Calculated properties

* m-hafnium(IV) oxide, Rh substitutional on Hf, overall spin moment 0 μB when the defect charge is -3, 1 μB when it is -4, metastable arrangement when it is -3: HISS (remark: a lower electronic state was found; one charge is never the lowest (negative U); the host also self-traps holes; such values missed their lab check) vertical emission energy if radiative (hole capture at charge -4) 4.04 eV